Simulation summary

compound, symmetry, system, functional, volume per atom [Å³ per atom]
La2Ir3GeSi4, P-4m2, at 1.5 GPa, DFT-PBEsol, 17.6